Calculations on KLaS2 (P63/mmc) with r²SCAN yield a ΔHf of -2.2 eV atom⁻¹.
Calculations on ordered Cd0.25Zn0.75S (Amm2) with r²SCAN yield a ΔHf of -0.9 eV atom⁻¹.
Calculations on Br2Cl4Cs2Mo (I4/mmm) with LDA yield a ΔHf of -1.6 eV atom⁻¹.
With HSE06, we obtain for Ag3NbS2Te2 (C2) a ΔHf of -0.4 eV atom⁻¹.
Calculations on In2S2SnTe2 (R3m) with HSE06 (remark: doubtful: it includes the strain energy of another functional's geometry) yield a ΔHf of -0.4 eV atom⁻¹.
With optB88-vdW, we obtain for GeMo3Nb3Sn (R3) (remark: doubtful: it includes the strain energy of another functional's geometry) a ΔHf of -0.1 eV atom⁻¹.
With HSE06, we obtain for Pd2V3 (I4/mmm) a ΔHf of -0.3 eV atom⁻¹.
Calculations on BaLaZn4 (P6/mmm) with PBEsol yield a ΔHf of -0.3 eV atom⁻¹.
Calculations on C3N4Si (Pm) with PBEsol yield a ΔHf of 0.2 eV atom⁻¹.
Calculations on TlGeSbBr6 (P312) with OFR2 yield a ΔHf of -0.8 eV atom⁻¹.
Calculations on AsO4Sb (I41/a) with PBEsol yield a ΔHf of -1.2 eV atom⁻¹.
Calculations on As4CaP2Sr5 (Amm2) with r²SCAN yield a ΔHf of -1.3 eV atom⁻¹.